Computed values

1. TiSeS4 [P2/m], on the lattice of ZrSeS4: rev-vdW-DF2 compression modulus 22 GPa
2. Ag2GeTe3 [No. 36], -1.5% biaxial strain parallel to (100): r²SCAN E_strained − E_unstrained 2.936 meV atom⁻¹, mean in-plane stress σ_∥ (positive = tensile) -0.968 GPa
3. SrHfSe3 [No. 140]: r²SCAN E_form -1.79 eV per atom
4. YTiNO2 [I212121]: MN15-L orientationally averaged effective hole mass (harmonic average) 0.910 m₀
5. NaAuC2 [No. 123], -1% biaxial strain parallel to (001): r²SCAN cell volume per atom 17.7 Å^3/atom
6. Cd3Be2Se5 [No. 44]: GGA-PBEsol E_form -0.60 eV per atom
7. Ta6MoW4Cu [No. 44]: EAM (force field) Voigt–Reuss–Hill shear modulus 88.10 GPa, Young's modulus E in the Hill approximation 231.6 GPa, polycrystalline Poisson's ratio ν (Hill average) 0.315, longitudinal wave velocity of the polycrystalline aggregate 4.436 km s⁻¹, aggregate shear-wave velocity V_S 2.307 km s⁻¹, Debye temperature from elastic wave velocities 301.6 K
8. SrMnP [P4/nmm]: LDA cell volume per atom 20.7 Å^3/atom
9. Ba2Bi2O5 [No. 14]: SCAN calculated E_g 2.09 eV
10. La2CrRu3P4 [No. 115]: MS1 magnetic moment 0.33 Bohr magnetons per atom
11. Pt5Ni4Ag [No. 123]: PET-OMat-S (machine-learned potential) compression modulus 194 GPa
12. InGaB2N4 [P3m1]: GGA-PBEsol C13 109.7 GPa, C33 631.9 GPa, C44 72.86 GPa, median photon energy of the optical transitions 6.869 eV, polycrystalline Poisson's ratio ν (Hill average) 0.357, empirically estimated Vickers hardness 10.23 GPa